With r2SCAN with HSE06's shift, we obtain for glassy Si$_{0.74}$Al$_{0.19}$Sr$_{0.07}$O$_{x}$N$_{y}$ (N/(N+O) = 0.43) (remark: a learned potential made the glass) a theoretical Tauc gap of 5.010 eV and a n at 633 nm of 1.766.
With r2SCAN with HSE06's shift, we obtain for amorphous Ta<sub>22.1</sub>Zn<sub>11.4</sub>O<sub>66.6</sub> (remark: a learned potential made the glass) a theoretical Tauc gap of 4.694 eV and a n at 633 nm of 2.064.
With r2SCAN with HSE06's shift, we obtain for glassy Ge$_{26}$Si$_{14}$Te$_{60}$ (remark: a learned potential made the glass; this method failed a lab check: Tauc gap, between like materials) a theoretical Tauc gap of 0.679 eV.
Calculations on amorphous La43Al23Hf20Nb14 oxide with r2SCAN with HSE06's shift (remark: a learned potential made the glass) yield a theoretical Tauc gap of 4.654 eV and a n at 633 nm of 2.017.
With r2SCAN with HSE06's shift, we obtain for glassy Al$_{0.57}$B$_{0.29}$Si$_{0.14}$O$_{x}$N$_{y}$ (N/(N+O) = 0.36) (remark: a learned potential made the glass) a theoretical Tauc gap of 5.202 eV and a n at 633 nm of 1.753.
Calculations on glassy Hf$_{0.92}$Te$_{0.08}$O$_{2}$ with r2SCAN with HSE06's shift (remark: a learned potential made the glass) yield a theoretical Tauc gap of 4.492 eV and a n at 633 nm of 2.110.
Calculations on glassy Hf$_{0.53}$Al$_{0.39}$Ta$_{0.08}$O$_{1.845}$ with r2SCAN with HSE06's shift (remark: a learned potential made the glass) yield a theoretical Tauc gap of 5.270 eV and a n at 633 nm of 1.953.
With r2SCAN with HSE06's shift, we obtain for glassy Si$_{0.55}$Mg$_{0.45}$O$_{x}$N$_{y}$ (N/(N+O) = 0.1) (remark: a learned potential made the glass) a theoretical Tauc gap of 5.569 eV and a n at 633 nm of 1.612.